* Ag2PrSi2 (space group No. 139): r2SCAN colour CIELAB (L*) 73, colour CIELAB (a*) 2, colour CIELAB (b*) -1, colour CIELAB (C*) 2
* GaPtMo3N (space group No. 198): r2SCAN colour CIELAB (L*) 81, colour CIELAB (a*) 0.00, colour CIELAB (b*) 4, colour CIELAB (C*) 4
* IrNi6V2 (space group No. 12): r2SCAN colour CIELAB (L*) 86, colour CIELAB (a*) -1, colour CIELAB (b*) 0.00, colour CIELAB (C*) 1
* AlNb2Sb3 (space group No. 115): r2SCAN colour CIELAB (L*) 75, colour CIELAB (a*) -1, colour CIELAB (b*) -2, colour CIELAB (C*) 2
* Sn3In4AgBa2 (space group No. 115): r2SCAN colour CIELAB (L*) 80, colour CIELAB (a*) -1, colour CIELAB (b*) -1, colour CIELAB (C*) 2
* Sn6AuPt3 (space group No. 166): r2SCAN colour CIELAB (L*) 82, colour CIELAB (a*) 0.00, colour CIELAB (b*) -3, colour CIELAB (C*) 3
* YPd2ZnGa2 (space group P-3m1): r2SCAN colour CIELAB (L*) 84, colour CIELAB (a*) -2, colour CIELAB (b*) 19, colour CIELAB (C*) 20
* GaAu6Ag2 (space group No. 71): r2SCAN colour CIELAB (L*) 87, colour CIELAB (a*) 0.00, colour CIELAB (b*) 10, colour CIELAB (C*) 10
* BiRh4Sc3 (space group No. 166): r2SCAN colour CIELAB (L*) 75, colour CIELAB (a*) -7, colour CIELAB (b*) 10, colour CIELAB (C*) 12
* HfCu2Zn10 (space group Fmmm): r2SCAN colour CIELAB (L*) 79, colour CIELAB (a*) 2, colour CIELAB (b*) 0.00, colour CIELAB (C*) 2
* GaInPd2 (space group No. 123): r2SCAN colour CIELAB (L*) 77, colour CIELAB (a*) 0.00, colour CIELAB (b*) 5, colour CIELAB (C*) 5
* SnGa2Mg8 (space group No. 12): r2SCAN colour CIELAB (L*) 89, colour CIELAB (a*) -1, colour CIELAB (b*) -2, colour CIELAB (C*) 2